First-principles data

| Compound | Case | Functional | Remark | E_seg at the most stable site (reference: most stable site in bulk Mo, negative = bound) [eV] |
|---|---|---|---|---|
| O at the Σ5 (310)[001] symmetric tilt grain boundary in bcc Mo | boundary loaded with 1.27 solute atoms per nm² | GGA-PBEsol | the same calculation in r2SCAN missed its lab check | -2.15 |